Compound & Case & Method & Remark & Result \\
\hline
inward diffusion of B at the Al-terminated γ-TiAl(110) surface & indices of the four-atom cell, 1.5 B atoms/nm², from its most stable site up to 2.15 Å deep to that 2.15 to 5 Å deep & r²SCAN+rVV10 + harmonic transition-state theory on rescaled rev-vdW-DF2 geometries and vibrations & not checked against measurements; the slab may have a lower magnetic state; a whole plane shifted sideways, so it may depend on the slab's size & log10 of the rate constant in s⁻¹ (200 °C) -12.0; log10 of the rate constant in s⁻¹ (300 °C) -7.6; log10 of the rate constant in s⁻¹ (400 °C) -4.5 \\
P diffusion into the stepped Rh(211) surface & 1.4 P/nm², surface → subsurface (2.15–4.3 Å), most stable sites & r²SCAN+rVV10 + harmonic transition-state theory on rescaled rev-vdW-DF2 geometries and vibrations & not checked against measurements; the slab may have a lower magnetic state; a lower route may have been missed & log10 of the rate constant in s⁻¹ (200 °C) -32.3; log10 of the rate constant in s⁻¹ (300 °C) -24.5; log10 of the rate constant in s⁻¹ (400 °C) -19.0 \\
penetration of atomic phosphorus into the silicon-terminated (011) surface of PtSi & b < a < c, 1.3 × 10¹⁴ cm⁻² P, initial state the most stable surface site, final state the most stable site up to 2.37 Å deep & r²SCAN+rVV10 + harmonic transition-state theory on rescaled rev-vdW-DF2 geometries and vibrations & not checked against measurements; the saddle leads to a state with a displaced host atom & log10 of the rate constant in s⁻¹ (200 °C) -20.9; log10 of the rate constant in s⁻¹ (300 °C) -15.1; log10 of the rate constant in s⁻¹ (400 °C) -11.0 \\
F diffusing outward at the Si/Ti-terminated (131) surface of TiSi₂ in the C54 structure & axes a < b < c, the most weakly bound atom of an adsorbed layer of 5.4 F atoms/nm² (4 per cell), with the others left on the surface, from its most stable site up to 2.15 Å deep to that on the surface & rev-vdW-DF2 + harmonic transition-state theory & not checked against measurements; the saddle leads to a state with a displaced host atom & log10 of the rate constant in s⁻¹ (200 °C) 10.7; log10 of the rate constant in s⁻¹ (300 °C) 11.0; log10 of the rate constant in s⁻¹ (400 °C) 11.3 \\
outward hopping of atomic N at the Cu(110) facet & 1.8 N nm⁻², initial state: lowest-energy site 2.15–4.3 Å deep, final state: lowest-energy site ≤ 2.15 Å deep & RPBE + harmonic transition-state theory on rescaled rev-vdW-DF2 geometries and vibrations & the same calculation in rev-vdW-DF2 missed its lab check; a whole plane shifted sideways, so it may depend on the slab's size & log10 of the rate constant in s⁻¹ (200 °C) 6.1; log10 of the rate constant in s⁻¹ (300 °C) 7.4; log10 of the rate constant in s⁻¹ (400 °C) 8.2 \\
outward diffusion of O at the Al/Rh-terminated RhAl(110) surface & 1.3 O atoms/nm², from its most stable site up to 2.15 Å deep to that on the surface & BEEF-vdW + harmonic transition-state theory on rescaled rev-vdW-DF2 geometries and vibrations & not checked against measurements & log10 of the rate constant in s⁻¹ (200 °C) 11.4; log10 of the rate constant in s⁻¹ (300 °C) 11.6; log10 of the rate constant in s⁻¹ (400 °C) 11.7 \\
H diffusion away from the bulk at the Al-terminated Al₃Ti(110) surface & H coverage 10.0 nm⁻² (7 atoms/cell), the most weakly held atom returning from its lowest-energy site at depth ≤2.15 Å to its lowest-energy surface site, the rest remaining adsorbed, no tunneling & RPBE + harmonic transition-state theory on rescaled rev-vdW-DF2 geometries and vibrations & not checked against measurements & log10 of the rate constant in s⁻¹ (200 °C) 11.4; log10 of the rate constant in s⁻¹ (300 °C) 11.7; log10 of the rate constant in s⁻¹ (400 °C) 11.9 \\
gas-phase reaction Al(CH3)I2 → AlI + CH3I & - & transition-state theory on CCSD(T)//PBE0-D3(BJ) with Lindemann falloff & the same calculation in ωB97M-V missed its lab check on main-group rates & log10 of the rate constant in s⁻¹ (300 °C, in 100 Pa of N2) -21.7 \\